First-principles data

compound  symmetry  theory  ΔH_f [eV atom⁻¹]
Li3CaGaTe4  P-43m, cubic  PBEsol  -0.71
ZrW3Si8  Amm2, orthorhombic  r2SCAN  -0.05
LaScTa2S8  Cm  r2SCAN  -1.48
TiSiO4  I41md, tetragonal  PBEsol  -2.87